Simulation summary

compound  space group  case  functional  result  measured
YInN2  R-3m  in the ScInN2 lattice  GGA-PBEsol  lowest ω_opt(Γ) (< 0 if imaginary) 142.3 cm-1  -
AlIn3Sb4  P-43m  -  PET-OMat-S (machine-learned potential)  lowest ω_opt(Γ) (< 0 if imaginary) 34.67 cm-1  -
AgO4I  I-42m  -  PBE+D3(BJ)  lowest ω_opt(Γ) (< 0 if imaginary) 74.12 cm-1  -
NbSe2  -  sheet, -0.75% biaxial strain in its plane  GFN1-xTB (tight binding)  lowest ω_opt(Γ) (< 0 if imaginary) 111.8 cm-1  -
WMoS2Se2  P-6m2  +1% (0001) biaxial strain, out-of-plane dimension fixed  r²SCAN+D3(BJ)  lowest ω_opt(Γ) (< 0 if imaginary) 27.15 cm-1  -
In2NSb  P-4m2  -  GGA-PBE  lowest ω_opt(Γ) (< 0 if imaginary) 55.55 cm-1  -
delta′-niobium nitride  -  -  GGA-PBE  lowest ω_opt(Γ) (< 0 if imaginary) 169.4 cm-1  -
Fe2Co3Pt7Ni2  P4mm  -  EAM (force field)  lowest ω_opt(Γ) (< 0 if imaginary) 30.23 cm-1  -
CdMg3S2Se2  P3m1  -  PET-OMAD-S (machine-learned potential)  lowest ω_opt(Γ) (< 0 if imaginary) 34.27 cm-1  -
octalithium plumbate (Li8PbO6)  R-3  -  GGA-PBEsol  lowest ω_opt(Γ) (< 0 if imaginary) 173.2 cm-1  -
GaInY2N4  P2/m  -  LDA  lowest ω_opt(Γ) (< 0 if imaginary) -25.10 cm-1  -
rock-salt hafnium carbide  -  (001)-plane biaxial strain: -2%  GGA-PBEsol  lowest ω_opt(Γ) (< 0 if imaginary) 414.6 cm-1  -
In2PSb  R3m  -  PBE+D3  lowest ω_opt(Γ) (< 0 if imaginary) 38.83 cm-1  -
Sc3AlO6  R-3  -  LDA  lowest ω_opt(Γ) (< 0 if imaginary) 162.1 cm-1  -
B2 ScRu  Pm-3m  uniaxial strain ∥ [110]: +3%, transverse dimensions constant  GGA-PBE  lowest ω_opt(Γ) (< 0 if imaginary) 192.2 cm-1  -
zirconium titanate (ZrTiO4)  Cmmm  +1.6% (100) biaxial strain, out-of-plane dimension fixed  GGA-PBE  lowest ω_opt(Γ) (< 0 if imaginary) -264.7 cm-1; average ε∞ 6.513; direction-averaged n(0) 2.552  ZrTiO4 (Pbcn): refractive index 2.2 (film, at 500 nm)
GeSi5  I-4m2  (001)-plane biaxial strain: -1.5%  GFN1-xTB (tight binding)  lowest ω_opt(Γ) (< 0 if imaginary) 93.46 cm-1  -
SrAu5  P6/mmm  -1.5% uniaxial strain along [0001]  GGA-PBE  lowest ω_opt(Γ) (< 0 if imaginary) 42.41 cm-1  -
WSeTe  -  nanosheet, uniaxially strained by +0.75% along a shortest lattice vector  Stillinger-Weber (force field)  lowest ω_opt(Γ) (< 0 if imaginary) 130.6 cm-1  -
BaSrMg4P4  P-3m1  -  GGA-PBE  lowest ω_opt(Γ) (< 0 if imaginary) 64.51 cm-1  -
fergusonite yttrium niobate  C2/c  +1.5% [001] uniaxial strain  GGA-PBEsol  lowest ω_opt(Γ) (< 0 if imaginary) 128.9 cm-1; average ε∞ 4.909; direction-averaged n(0) 2.216  -
KLiNb2O6  R3  -  GGA-PBE  lowest ω_opt(Γ) (< 0 if imaginary) 35.18 cm-1; average ε∞ 4.953; direction-averaged n(0) 2.225; birefringence n∥ − n⊥ relative to the optic axis -0.142  -
rutile germanium dioxide  P42/mnm  under 12 GPa pressure  rigid-ion Morse (force field)  lowest ω_opt(Γ) (< 0 if imaginary) 230.8 cm-1  -
YPaO4  I41/amd  +4.5% biaxial strain in the (001) plane, other dimensions held  GGA-PBEsol  lowest ω_opt(Γ) (< 0 if imaginary) 80.45 cm-1; average ε∞ 5.548; direction-averaged n(0) 2.356; birefringence n∥ − n⊥ relative to the optic axis 0.016  -